First-principles data

Formula & Symmetry & Case & Functional & Remark & Result \\
\hline
W2MoS6 & Cm & sheet, 3 layers & rVV10 & doubtful & electron affinity 4.38 eV \\
trigonal ordered CuIn$_{0.25}$Ga$_{0.75}$O$_2$ & P$\bar{3}$m1 & - & PBEsol & - & shear modulus (Hill average) 51.97 GPa; Young's modulus (Hill average) 140.3 GPa; elastic constant C11 210.9 GPa; elastic constant C12 86.84 GPa \\
(110)-oriented orthorhombic TiWSi$_4$ surface & F222 & 8.0 Å thick film & LDA & - & mean distance to the nearest neighbour 2.464 Å; distance between the film's outermost nuclei 7.264 Å; shortest distance between two atoms 2.422 Å \\
(110)-oriented cubic ordered Sn$_{0.5}$Ge$_{0.5}$ surface & F$\bar{4}$3m & slab thickness 11.0 Å, H-passivated & SevenNet-0 (machine-learned potential) & - & surface energy relative to the bulk and H2 molecules 0.206 J/m² \\